An In atom (bonded to 6 O; 3.72 Å from the defect) at an O vacancy holding one H (charge +1; as H on metal; the missing O was bonded to 3 In and 1 Zn; nearest metals Zn at 2.1 Å, In at 2.1 Å, In at 2.6 Å, In at 2.8 Å and Ga at 3.0 Å) in am-InGaZnO4 was studied in r²SCAN (remark: not checked against measurements; a learned potential made the glass; the structure isn't a minimum in HSE06; without the cell's charged background, about 0.2 eV higher per unit of positive charge; with the core hole its sign may differ), where its In 1s BE shift (initial state only) vs. mean In BE of the defect-free film equals 0.14 eV and its ΔEB(In 1s, initial state) with respect to the same site in the defect-free cell equals 0.10 eV.